DFT results

With SCAN, we obtain for molybdenum nitride (Mo2N) in I4_1/amd a Mo spin magnetic moment ms of 0.00 Bohr magnetons.

Calculations on molybdenum bromide (MoBr3) in Pmmn with MS2 yield a Mo spin magnetic moment ms of 1.75 Bohr magnetons.